When missing oxygen atom in a low-density amorphous InGaZnO4 network of 4.75 g/cm³ (168-atom supercell, sample 4) is calculated with HSE06 + transition-state theory with r2SCAN prefactors (remark: a learned potential made the glass; not checked against measurements; corrected for the glass's own relaxation), the activation energy of diffusion for the defect in the +2 charge state, 100–400 °C is 1.47 eV and the lg(D0 / cm² s⁻¹), charge state +2, Arrhenius fit over 100–400 °C is -1.2.